Calculated properties

| Crystal | Case | Method | Remark | Change in adsorption energy from the clean surface (positive if weaker) [eV] |
|---|---|---|---|---|
| Ru(CH2CHCH2)2(cod) adsorbed on Ru(0001) precovered with 7.5 NH per nm² | 1.59 nm² cell, cod: 1,5-cyclooctadiene | r2SCAN+rVV10//rev-vdW-DF2 | the same calculation in rev-vdW-DF2 missed its lab check on clean surfaces; it may split as it lands; the layer has a lower arrangement that the search missed; it binds differently on the clean surface | 0.80 |